Simulation summary

monoclinic HgCd₂S₃ (space group #9) | r2SCAN + spin-orbit coupling (remark: The undoped crystal's own electrons and holes change the coefficient by 10 μV/K or more up to 10¹⁸ per cm³ at 900 K, and the second set's often at heavier doping and lower temperature too. Those values hang on the gap, and on giving electrons and holes the same relaxation time. r2SCAN usually makes a gap too narrow. HSE06 gives these bands a gap of 1.51 eV) | 600 K conductivity-to-relaxation-time ratio (undoped) 0.00070 ×10¹⁸ per Ω m s | 900 K conductivity-to-relaxation-time ratio (undoped) 0.025 ×10¹⁸ per Ω m s
orthorhombic Ga₂SnSe₄ (space group #66) | r2SCAN + spin-orbit coupling | σa/τ (undoped, 900 K) 0.00029 ×10¹⁸ per Ω m s | conductivity-to-relaxation-time ratio (undoped, b direction, 900 K) 0.00030 ×10¹⁸ per Ω m s | relaxation-time-normalized electrical conductivity of the undoped crystal parallel to the c axis at 900 K 0.00086 ×10¹⁸ per Ω m s
monoclinic Cu₂ZnSnTe₃Se (space group #8) | r2SCAN + spin-orbit coupling (remark: The undoped crystal's own electrons and holes change the coefficient by 10 μV/K or more up to 10²⁰ per cm³ at 300 K, up to 10²⁰ at 600 K and up to 10²⁰ at 900 K, and the second set's often at heavier doping and lower temperature too. Those values, of which some even have their sign reversed, hang on the overlap, and on giving electrons and holes the same relaxation time. r2SCAN can close a real gap. HSE06 gives these bands a gap of 0.27 eV) | intrinsic electrical conductivity in the most conductive direction divided by the relaxation time at 300 K 6.2 ×10¹⁸ per Ω m s | intrinsic electrical conductivity in the most conductive direction divided by the relaxation time at 600 K 8.5 ×10¹⁸ per Ω m s | intrinsic electrical conductivity in the most conductive direction divided by the relaxation time at 900 K 12 ×10¹⁸ per Ω m s | σ/τ (no doping, second principal direction, T = 300 K) 3.9 ×10¹⁸ per Ω m s | σ/τ (no doping, second principal direction, T = 600 K) 5.7 ×10¹⁸ per Ω m s | σ/τ (no doping, second principal direction, T = 900 K) 8.5 ×10¹⁸ per Ω m s
tetragonal ordered Sn₀.₂₅Ge₀.₂₅Si₀.₅ (space group #122) | r2SCAN + spin-orbit coupling (remark: The undoped crystal's own electrons and holes change the coefficient by 10 μV/K or more up to 10¹⁹ per cm³ at 900 K, and the second set's often at heavier doping and lower temperature too. Those values hang on the gap, and on giving electrons and holes the same relaxation time. r2SCAN usually makes a gap too narrow. HSE06 gives these bands a gap of 0.97 eV) | σa/τ (undoped, 600 K) 0.010 ×10¹⁸ per Ω m s | σa/τ (undoped, 900 K) 0.19 ×10¹⁸ per Ω m s | relaxation-time-normalized electrical conductivity of the undoped crystal parallel to the c axis at 600 K 0.0076 ×10¹⁸ per Ω m s | relaxation-time-normalized electrical conductivity of the undoped crystal parallel to the c axis at 900 K 0.16 ×10¹⁸ per Ω m s
monoclinic Y₄C₇ (space group #14) | r2SCAN + spin-orbit coupling (remark: The undoped crystal's own electrons and holes change the coefficient by 10 μV/K or more up to 10¹⁹ per cm³ at 300 K, up to 10²⁰ at 600 K and up to 10²⁰ at 900 K, and the second set's often at heavier doping and lower temperature too. Those values, of which some even have their sign reversed, hang on the gap, and on giving electrons and holes the same relaxation time. r2SCAN usually makes a gap too narrow. HSE06 gives these bands a gap of 0.33 eV) | 300 K conductivity-to-relaxation-time ratio (undoped) 0.63 ×10¹⁸ per Ω m s | 600 K conductivity-to-relaxation-time ratio (undoped) 2.5 ×10¹⁸ per Ω m s | 900 K conductivity-to-relaxation-time ratio (undoped) 5.1 ×10¹⁸ per Ω m s
orthorhombic YAuTe₂ (space group #38) | HSE06 + spin-orbit coupling | relaxation-time-normalized electrical conductivity of the undoped crystal parallel to the c axis at 300 K 3.2 ×10¹⁸ per Ω m s | relaxation-time-normalized electrical conductivity of the undoped crystal parallel to the c axis at 600 K 3.2 ×10¹⁸ per Ω m s | relaxation-time-normalized electrical conductivity of the undoped crystal parallel to the c axis at 900 K 3.5 ×10¹⁸ per Ω m s
cubic Pt₃Bi₂S₂ (space group #199) | r2SCAN + spin-orbit coupling (remark: The undoped crystal's own electrons and holes change the coefficient by 10 μV/K or more up to 10²¹ per cm³ at 300 K, up to 10²¹ at 600 K and up to 10²¹ at 900 K, and the second set's often at heavier doping and lower temperature too. Those values, of which some even have their sign reversed, hang on the overlap, and on giving electrons and holes the same relaxation time. r2SCAN can close a real gap) | 300 K conductivity-to-relaxation-time ratio (undoped) 130 ×10¹⁸ per Ω m s | 600 K conductivity-to-relaxation-time ratio (undoped) 130 ×10¹⁸ per Ω m s | 900 K conductivity-to-relaxation-time ratio (undoped) 130 ×10¹⁸ per Ω m s
rhombohedral GaGeS (space group #166) | HSE06 + spin-orbit coupling | 600 K conductivity-to-relaxation-time ratio (undoped) 0.0051 ×10¹⁸ per Ω m s | 900 K conductivity-to-relaxation-time ratio (undoped) 0.073 ×10¹⁸ per Ω m s
tetragonal SrSnTa₂O₇ (space group #119) | HSE06 + spin-orbit coupling | 900 K conductivity-to-relaxation-time ratio (undoped) 0.0025 ×10¹⁸ per Ω m s
orthorhombic SrCaZnAs₂ (space group #36) | HSE06 + spin-orbit coupling | σa/τ (undoped, 600 K) 3.9e-05 ×10¹⁸ per Ω m s | σa/τ (undoped, 900 K) 0.0043 ×10¹⁸ per Ω m s | conductivity-to-relaxation-time ratio (undoped, b direction, 600 K) 9e-06 ×10¹⁸ per Ω m s | conductivity-to-relaxation-time ratio (undoped, b direction, 900 K) 0.00092 ×10¹⁸ per Ω m s | relaxation-time-normalized electrical conductivity of the undoped crystal parallel to the c axis at 600 K 1.9e-05 ×10¹⁸ per Ω m s | relaxation-time-normalized electrical conductivity of the undoped crystal parallel to the c axis at 900 K 0.0019 ×10¹⁸ per Ω m s
tetragonal LaAlGe (space group #109) | HSE06 + spin-orbit coupling | 300 K conductivity-to-relaxation-time ratio (undoped) 35 ×10¹⁸ per Ω m s | 600 K conductivity-to-relaxation-time ratio (undoped) 48 ×10¹⁸ per Ω m s | 900 K conductivity-to-relaxation-time ratio (undoped) 66 ×10¹⁸ per Ω m s
orthorhombic Li₂BaSi (space group #59) | r2SCAN + spin-orbit coupling (remark: The undoped crystal's own electrons and holes change the coefficient by 10 μV/K or more up to 10²⁰ per cm³ at 300 K, up to 10²⁰ at 600 K and up to 10²⁰ at 900 K, and the second set's often at heavier doping and lower temperature too. Those values hang on the overlap, and on giving electrons and holes the same relaxation time. r2SCAN can close a real gap. HSE06 gives these bands no gap) | 300 K conductivity-to-relaxation-time ratio (undoped) 13 ×10¹⁸ per Ω m s | 600 K conductivity-to-relaxation-time ratio (undoped) 15 ×10¹⁸ per Ω m s | 900 K conductivity-to-relaxation-time ratio (undoped) 18 ×10¹⁸ per Ω m s
trigonal CaAl₂Si₂ (space group #164) | r2SCAN + spin-orbit coupling (remark: The undoped crystal's own electrons and holes change the coefficient by 10 μV/K or more up to 10²⁰ per cm³ at 300 K, up to 10²⁰ at 600 K and up to 10²¹ at 900 K, and the second set's often at heavier doping and lower temperature too. Those values, of which some even have their sign reversed, hang on the overlap, and on giving electrons and holes the same relaxation time. r2SCAN can close a real gap. HSE06 gives these bands no gap) | σa/τ (undoped, 300 K) 47 ×10¹⁸ per Ω m s | σa/τ (undoped, 600 K) 54 ×10¹⁸ per Ω m s | σa/τ (undoped, 900 K) 64 ×10¹⁸ per Ω m s | relaxation-time-normalized electrical conductivity of the undoped crystal parallel to the c axis at 300 K 16 ×10¹⁸ per Ω m s | relaxation-time-normalized electrical conductivity of the undoped crystal parallel to the c axis at 600 K 21 ×10¹⁸ per Ω m s | relaxation-time-normalized electrical conductivity of the undoped crystal parallel to the c axis at 900 K 26 ×10¹⁸ per Ω m s
monoclinic GeP₇ (space group #14) | HSE06 + spin-orbit coupling | 600 K conductivity-to-relaxation-time ratio (undoped) 0.00014 ×10¹⁸ per Ω m s | 900 K conductivity-to-relaxation-time ratio (undoped) 0.0092 ×10¹⁸ per Ω m s
monoclinic HgSnS (space group #11) | r2SCAN + spin-orbit coupling (remark: The undoped crystal's own electrons and holes change the coefficient by 10 μV/K or more up to 10²⁰ per cm³ at 300 K, up to 10²⁰ at 600 K and up to 10²⁰ at 900 K, and the second set's often at heavier doping and lower temperature too. Those values hang on the overlap, and on giving electrons and holes the same relaxation time. r2SCAN can close a real gap. HSE06 gives these bands no gap) | intrinsic electrical conductivity in the most conductive direction divided by the relaxation time at 300 K 28 ×10¹⁸ per Ω m s | intrinsic electrical conductivity in the most conductive direction divided by the relaxation time at 600 K 39 ×10¹⁸ per Ω m s | intrinsic electrical conductivity in the most conductive direction divided by the relaxation time at 900 K 52 ×10¹⁸ per Ω m s | σ/τ (no doping, second principal direction, T = 300 K) 10 ×10¹⁸ per Ω m s | σ/τ (no doping, second principal direction, T = 600 K) 13 ×10¹⁸ per Ω m s | σ/τ (no doping, second principal direction, T = 900 K) 18 ×10¹⁸ per Ω m s
orthorhombic TaRhGe (space group #62) | r2SCAN + spin-orbit coupling (remark: The undoped crystal's own electrons and holes change the coefficient by 10 μV/K or more up to 10²¹ per cm³ at 300 K, up to 10²¹ at 600 K and up to 10²¹ at 900 K, and the second set's often at heavier doping and lower temperature too. Those values hang on the overlap, and on giving electrons and holes the same relaxation time. HSE06 gives these bands no gap) | relaxation-time-normalized electrical conductivity of the undoped crystal parallel to the c axis at 300 K 28 ×10¹⁸ per Ω m s | relaxation-time-normalized electrical conductivity of the undoped crystal parallel to the c axis at 600 K 30 ×10¹⁸ per Ω m s | relaxation-time-normalized electrical conductivity of the undoped crystal parallel to the c axis at 900 K 33 ×10¹⁸ per Ω m s
BaAu2S2 (space group I41/amd) | r2SCAN + spin-orbit coupling | 900 K conductivity-to-relaxation-time ratio (undoped) 0.00023 ×10¹⁸ per Ω m s
triclinic Ag₄Hg₃Sn₂Se₉ (space group #1) | r2SCAN + spin-orbit coupling (remark: The undoped crystal's own electrons and holes change the coefficient by 10 μV/K or more up to 10¹⁸ per cm³ at 600 K and up to 10¹⁹ at 900 K, and the second set's often at heavier doping and lower temperature too. Those values, of which some even have their sign reversed, hang on the gap, and on giving electrons and holes the same relaxation time. r2SCAN usually makes a gap too narrow. HSE06 gives these bands a gap of 0.95 eV) | σ/τ (no doping, third principal direction, T = 300 K) 5.1e-05 ×10¹⁸ per Ω m s | σ/τ (no doping, third principal direction, T = 600 K) 0.025 ×10¹⁸ per Ω m s | σ/τ (no doping, third principal direction, T = 900 K) 0.26 ×10¹⁸ per Ω m s
triclinic PtSi₃P₂ (space group #1) | r2SCAN + spin-orbit coupling (remark: The undoped crystal's own electrons and holes change the coefficient by 10 μV/K or more up to 10¹⁹ per cm³ at 900 K, and the second set's often at heavier doping and lower temperature too. Those values hang on the gap, and on giving electrons and holes the same relaxation time. r2SCAN usually makes a gap too narrow. HSE06 gives these bands a gap of 1.00 eV) | intrinsic electrical conductivity in the most conductive direction divided by the relaxation time at 600 K 0.0086 ×10¹⁸ per Ω m s | intrinsic electrical conductivity in the most conductive direction divided by the relaxation time at 900 K 0.16 ×10¹⁸ per Ω m s | σ/τ (no doping, second principal direction, T = 600 K) 0.0072 ×10¹⁸ per Ω m s | σ/τ (no doping, second principal direction, T = 900 K) 0.12 ×10¹⁸ per Ω m s | σ/τ (no doping, third principal direction, T = 600 K) 0.0020 ×10¹⁸ per Ω m s | σ/τ (no doping, third principal direction, T = 900 K) 0.050 ×10¹⁸ per Ω m s
AgInTeS (space group Cc) | r2SCAN + spin-orbit coupling (remark: The undoped crystal's own electrons and holes change the coefficient by 10 μV/K or more up to 10¹⁹ per cm³ at 900 K, and the second set's often at heavier doping and lower temperature too. Those values, of which some even have their sign reversed, hang on the gap, and on giving electrons and holes the same relaxation time. r2SCAN usually makes a gap too narrow. HSE06 gives these bands a gap of 1.09 eV) | intrinsic electrical conductivity in the most conductive direction divided by the relaxation time at 600 K 0.0079 ×10¹⁸ per Ω m s | intrinsic electrical conductivity in the most conductive direction divided by the relaxation time at 900 K 0.12 ×10¹⁸ per Ω m s | σ/τ (no doping, second principal direction, T = 600 K) 0.0067 ×10¹⁸ per Ω m s | σ/τ (no doping, second principal direction, T = 900 K) 0.10 ×10¹⁸ per Ω m s | σ/τ (no doping, third principal direction, T = 600 K) 0.0062 ×10¹⁸ per Ω m s | σ/τ (no doping, third principal direction, T = 900 K) 0.097 ×10¹⁸ per Ω m s
monoclinic NiPt₂Se₆ (space group #12) | r2SCAN + spin-orbit coupling (remark: The undoped crystal's own electrons and holes change the coefficient by 10 μV/K or more up to 10²⁰ per cm³ at 300 K, up to 10²⁰ at 600 K and up to 10²¹ at 900 K, and the second set's often at heavier doping and lower temperature too. Those values, of which some even have their sign reversed, hang on the overlap, and on giving electrons and holes the same relaxation time. r2SCAN can close a real gap. HSE06 gives these bands a gap of 0.11 eV) | σ/τ (no doping, third principal direction, T = 300 K) 9.7 ×10¹⁸ per Ω m s | σ/τ (no doping, third principal direction, T = 600 K) 15 ×10¹⁸ per Ω m s | σ/τ (no doping, third principal direction, T = 900 K) 19 ×10¹⁸ per Ω m s
BeAs2 (space group C2/c) | r2SCAN + spin-orbit coupling (remark: The undoped crystal's own electrons and holes change the coefficient by 10 μV/K or more up to 10¹⁸ per cm³ at 600 K and up to 10¹⁹ at 900 K, and the second set's often at heavier doping and lower temperature too. Those values hang on the gap, and on giving electrons and holes the same relaxation time. r2SCAN usually makes a gap too narrow. HSE06 gives these bands a gap of 0.92 eV) | σ/τ (no doping, third principal direction, T = 300 K) 3.9e-05 ×10¹⁸ per Ω m s | σ/τ (no doping, third principal direction, T = 600 K) 0.025 ×10¹⁸ per Ω m s | σ/τ (no doping, third principal direction, T = 900 K) 0.30 ×10¹⁸ per Ω m s
orthorhombic AuInSnS₃ (space group #63) | HSE06 + spin-orbit coupling | σa/τ (undoped, 600 K) 3.6e-05 ×10¹⁸ per Ω m s | σa/τ (undoped, 900 K) 0.0040 ×10¹⁸ per Ω m s | conductivity-to-relaxation-time ratio (undoped, b direction, 600 K) 5.8e-05 ×10¹⁸ per Ω m s | conductivity-to-relaxation-time ratio (undoped, b direction, 900 K) 0.0062 ×10¹⁸ per Ω m s | relaxation-time-normalized electrical conductivity of the undoped crystal parallel to the c axis at 600 K 3.4e-05 ×10¹⁸ per Ω m s | relaxation-time-normalized electrical conductivity of the undoped crystal parallel to the c axis at 900 K 0.0034 ×10¹⁸ per Ω m s
Bi2Se2S (space group Immm) | HSE06 + spin-orbit coupling | relaxation-time-normalized electrical conductivity of the undoped crystal parallel to the c axis at 300 K 0.059 ×10¹⁸ per Ω m s | relaxation-time-normalized electrical conductivity of the undoped crystal parallel to the c axis at 600 K 0.48 ×10¹⁸ per Ω m s | relaxation-time-normalized electrical conductivity of the undoped crystal parallel to the c axis at 900 K 1.5 ×10¹⁸ per Ω m s